Simulation summary

We ran optB88-vdW on rev-vdW-DF2 geometries on an ordered monolayer of the phosphonic acid C6H7O3P (R-PO(OH)2 → RPO3H* + H*, R = phenyl, H* on a surface anion) on unmodified HfO2(-111) in the monoclinic phase (2.29 × 10¹⁴ molecules/cm², 1 per cell) (remark: not checked against measurements; protons moved, so the layer isn't quite the equation's product) and found that its monolayer formation energy per molecule from the uncoated substrate and the vapor (negative values favorable) is -3.95 eV.
When an ordered monolayer of the silanetriol C10H7F17O3Si (O-H* + R-Si(OH)3 → O-Si(OH)2R* + H2O, R = 1H,1H,2H,2H-perfluorodecyl) on (0001) face of α-quartz (SiO2) carrying 9.7 geminal silanol groups per square nanometre (3.25 × 10¹⁴ molecules/cm², 2 per cell) is calculated with BEEF-vdW on rev-vdW-DF2 geometries (remark: not checked against measurements; the silanes aren't cross-linked), the monolayer formation energy per molecule from the uncoated substrate and the vapor (negative values favorable) is -0.76 eV.
When an ordered monolayer of the phosphonic acid C12H27O3P (R-PO(OH)2 → RPO3H* + ½ H2, R = dodecyl) on bare Rh(111) (4.6 molecules per nm², 2 per cell) is calculated with optB88-vdW on rev-vdW-DF2 geometries (remark: not checked against measurements), the monolayer formation energy per molecule from the uncoated substrate and the vapor (negative values favorable) is -2.88 eV.
When an ordered monolayer of the phosphonic acid C11H23O3P (R-PO(OH)2 → RPO3H* + H*, R = undec-10-enyl, H* on a surface anion) on unfunctionalized Cu2O(111) (3.23 × 10¹⁴ molecules/cm², 1 per cell) is calculated with optB88-vdW on rev-vdW-DF2 geometries (remark: not checked against measurements; a non-stoichiometric surface may be more stable; includes a rearrangement of the surface), the monolayer formation energy per molecule from the uncoated substrate and the vapor (negative values favorable) is -3.43 eV.
When an ordered monolayer of the thiol C12H23F3S (R-SH → RS* + H*, R = 12,12,12-trifluorododecyl, H* on a surface anion) on unmodified WO3(001) in the monoclinic phase (1.84 × 10¹⁴ molecules/cm², 1 per cell) is calculated with BEEF-vdW on rev-vdW-DF2 geometries (remark: not checked against measurements; protons moved, so the layer isn't quite the equation's product), the monolayer formation energy per molecule from the uncoated substrate and the vapor (negative values favorable) is -1.38 eV.
We ran rev-vdW-DF2 on an ordered monolayer of the phosphonic acid C8H19O3P (R-PO(OH)2 → RPO3H* + H*, R = octyl, H* on a surface anion) on pristine α-Al2O3(0001) (5.11 × 10¹⁴ molecules/cm², 1 per cell) (remark: not checked against measurements; protons moved, so the layer isn't quite the equation's product; includes a rearrangement of the surface) and found that its monolayer formation energy per molecule from the uncoated substrate and the vapor (negative values favorable) is -3.95 eV and its areal reaction energy ΔE/A (uncoated surface and gas as reference, ΔE < 0 favorable) is -20.2 eV/nm².
We ran BEEF-vdW on rev-vdW-DF2 geometries on an ordered monolayer of the thiol C8H18S (R-SH → RS* + ½ H2, R = octyl) on pristine Cu(100) (4.51 × 10¹⁴ molecules/cm², 2 per cell) (remark: not checked against measurements; without the metal adatoms that real thiolates bind) and found that its monolayer formation energy per molecule from the uncoated substrate and the vapor (negative values favorable) is -1.52 eV.
When an ordered monolayer of the carboxylic acid C3H6O2 (R-COOH → RCOO* + H*, R = ethyl, H* on a surface anion) on bare anatase TiO2(101) (5.17 molecules per nm², 2 per cell) is calculated with r²SCAN+rVV10 on rev-vdW-DF2 geometries (remark: not checked against measurements; protons moved, so the layer isn't quite the equation's product), the monolayer formation energy per molecule from the uncoated substrate and the vapor (negative values favorable) is -1.46 eV.
When an ordered monolayer of the amine C10H6F17N (R-NH2 → RNH2*, R = 1H,1H,2H,2H-perfluorodecyl) on bare W(110) (3.54 molecules per nm², 1 per cell) is calculated with r²SCAN+rVV10 on rev-vdW-DF2 geometries (remark: not checked against measurements), the monolayer formation energy per molecule from the uncoated substrate and the vapor (negative values favorable) is -2.08 eV and the substrate work function before coating is 5.01 eV.
When an ordered monolayer of the phosphonic acid C8H19O3P (R-PO(OH)2 → RPO3* + H2, R = octyl) on pristine Mo(110) (3.58 × 10¹⁴ molecules/cm², 1 per cell) is calculated with optB88-vdW on rev-vdW-DF2 geometries (remark: not checked against measurements), the monolayer formation energy per molecule from the uncoated substrate and the vapor (negative values favorable) is -4.29 eV.
When an ordered monolayer of the phosphonic acid C8H19O3P (R-PO(OH)2 → RPO3* + H2, R = octyl) on pristine Au(111) (3.92 × 10¹⁴ molecules/cm², 2 per cell) is calculated with rev-vdW-DF2 (remark: not checked against measurements; without the herringbone reconstruction), the monolayer formation energy per molecule from the uncoated substrate and the vapor (negative values favorable) is 0.63 eV, the areal reaction energy ΔE/A (uncoated surface and gas as reference, ΔE < 0 favorable) is 2.5 eV/nm² and the substrate work function before coating is 5.49 eV.
We ran rev-vdW-DF2 on an ordered monolayer of the carboxylic acid C13H26O2 (R-COOH → RCOO* + ½ H2, R = dodecyl) on pristine Co(0001) (3.81 × 10¹⁴ molecules/cm², 1 per cell) (remark: not checked against measurements) and found that its monolayer formation energy per molecule from the uncoated substrate and the vapor (negative values favorable) is -1.97 eV, its areal reaction energy ΔE/A (uncoated surface and gas as reference, ΔE < 0 favorable) is -7.5 eV/nm² and its substrate work function before coating is 5.22 eV.
When an ordered monolayer of the phosphonic acid C12H27O3P (R-PO(OH)2 → RPO3H* + ½ H2, R = dodecyl) on bare Ag(111) (4.63 molecules per nm², 1 per cell) is calculated with BEEF-vdW on rev-vdW-DF2 geometries (remark: not checked against measurements), the monolayer formation energy per molecule from the uncoated substrate and the vapor (negative values favorable) is -1.31 eV and the substrate work function before coating is 4.65 eV.
We ran r²SCAN+rVV10 on rev-vdW-DF2 geometries on an ordered monolayer of the thiol C2H6S (R-SH → RS* + ½ H2, R = ethyl) on pristine Ru(0001) (4.54 × 10¹⁴ molecules/cm², 2 per cell) (remark: not checked against measurements) and found that its monolayer formation energy per molecule from the uncoated substrate and the vapor (negative values favorable) is -2.48 eV and its substrate work function before coating is 5.16 eV.
When an ordered monolayer of the thiol C10H5F17S (R-SH → RS* + H*, R = 1H,1H,2H,2H-perfluorodecyl, H* on a surface anion) on bare wurtzite ZnO(10-10) (2.98 × 10¹⁴ molecules/cm², 1 per cell) is calculated with rev-vdW-DF2 (remark: not checked against measurements), the monolayer formation energy per molecule from the uncoated substrate and the vapor (negative values favorable) is -2.56 eV and the areal reaction energy ΔE/A (uncoated surface and gas as reference, ΔE < 0 favorable) is -7.6 eV/nm².
When an ordered monolayer of the alkene C14H28 (Si-H* + R-CH=CH2 → Si-CH2CH2R*, R = dodecyl) on hydrogen-terminated silicon (100) 2×1 surface with one hydrogen atom on every dimer atom (3.38 × 10¹⁴ molecules/cm², 2 per cell) is calculated with optB88-vdW on rev-vdW-DF2 geometries (remark: not checked against measurements), the monolayer formation energy per molecule from the uncoated substrate and the vapor (negative values favorable) is -2.81 eV.
We ran rev-vdW-DF2 on an ordered monolayer of the thiol C12H10S (R-SH → RS* + H*, R = biphenyl-4-yl, H* on a surface anion) on bare monoclinic ZrO2(-111) (4.51 molecules per nm², 2 per cell) (remark: not checked against measurements; protons moved, so the layer isn't quite the equation's product) and found that its monolayer formation energy per molecule from the uncoated substrate and the vapor (negative values favorable) is -1.60 eV and its areal reaction energy ΔE/A (uncoated surface and gas as reference, ΔE < 0 favorable) is -7.2 eV/nm².
When an ordered monolayer of the thiol C4H10S (R-SH → RS* + ½ H2, R = butyl) on unfunctionalized TiN(100) (4.48 × 10¹⁴ molecules/cm², 2 per cell) is calculated with rev-vdW-DF2 (remark: not checked against measurements), the monolayer formation energy per molecule from the uncoated substrate and the vapor (negative values favorable) is -1.42 eV, the areal reaction energy ΔE/A (uncoated surface and gas as reference, ΔE < 0 favorable) is -6.4 eV/nm² and the substrate work function before coating is 3.18 eV.
When an ordered monolayer of the phosphonic acid C8H19O3P (R-PO(OH)2 → RPO3H* + ½ H2, R = octyl) on pristine Ir(111) (5.24 × 10¹⁴ molecules/cm², 1 per cell) is calculated with optB88-vdW on rev-vdW-DF2 geometries (remark: not checked against measurements; a thicker slab probably binds a little more strongly), the monolayer formation energy per molecule from the uncoated substrate and the vapor (negative values favorable) is -2.15 eV.